We ran GGA-PBEsol on the (010) surface plane of In3 La3 Rh2 (space group C2/m, #12) (slab thickness = 11.9 Å) and found that its work function φ is 3.48 eV. We ran HSE on the (11-20) surface plane of F6 Fr1 Os1 (space group R-3, #148) (slab thickness = 12.1 Å) and found that its magnetic moment per atom is 0.38 μB/atom. When nitrogen at the selenium position (N_{Se}) (site 2 of 2) in Mo4 S1 Se2 Te5 (space group Cm, #8) (site fraction 1/4) is calculated with SevenNet-0 (machine-learned potential) (remark: doubtful: it includes the strain energy of another functional's geometry), the substitution energy is 1.45 eV. When the (110) surface plane of Ga3 Rh2 Ru1 (space group P4/mmm, #123) (slab thickness = 8.5 Å) is calculated with r2SCAN+D3(BJ), the density of states within about 0.2 eV of the Fermi energy is 0.504 states/eV per atom. When the (10-10) surface of YCoGa (space group P-62m) (6.0 Å film) is calculated with HSE12s, the density of states within about 0.2 eV of the Fermi energy is 0.426 states/eV per atom. When the (100) surface plane of As2 Cu1 Pd7 (space group I4/mmm, #139) (slab thickness = 4.0 Å) is calculated with HSEsol, the calculated energy band gap is 0.00 eV. We ran r2SCAN+rVV10 on neutral antisite tellurium on the tin sublattice (Te_{Sn}) in Mo1 Sn1 Te4 (space group P-6m2, #187) (24-site supercell) and found that its density of states within about 0.4 eV of the Fermi energy is 0.349 states/eV per atom. We ran MS2 on Al2 As6 Ga6 N1 P1 (space group Amm2, #38) and found that its calculated energy band gap is 0.00 eV. When Sc3Sn2Si3 (space group P-62m) is calculated with OFR2 (remark: doubtful: it includes the strain energy of another functional's geometry), the ΔE_mix vs. P-62m Sc3Si5 and P-62m Sc3Sn5 is 95.77 meV/atom. We ran HSE on Ba2Si3 (space group Cmcm) and found that its calculated energy band gap is 0.00 eV. We ran GGA-PBEsol on neutral antisite palladium on the zirconium sublattice (Pd_{Zr}) in Pd1 Si2 Zr2 (space group P4/mbm, #127) (supercell size: 40 atoms, reference: pure elements) and found that its formation energy is 1.63 eV. When As3 Cd2 P1 Si2 (space group C2, #5) is calculated with HSE, the ΔEf is -0.22 eV per atom. We ran N12 on the (001) surface plane of Ca1 P1 Zn1 (space group C2/m, #12) (slab thickness = 12.5 Å) and found that its ionization potential (IP) is 2.69 eV. We ran r2SCAN+D3(BJ) on Hf1 Se6 Ta1 Ti1 (space group Cm, #8) and found that its ΔEf is -1.24 eV per atom. When CsAcS2 (space group R3m) is calculated with r²SCAN, the calculated max. energy gap near EF is 3.254 eV and the calculated gap between the highest occupied and lowest unoccupied levels is 3.254 eV. We ran SOGGA on silver at the antimony position (Ag_{Sb}) in Bi2 Hf4 P1 Sb1 (space group P-3m1, #164) (site fraction 1/4) (remark: doubtful: it includes the strain energy of another functional's geometry) and found that its substitution energy is 1.99 eV.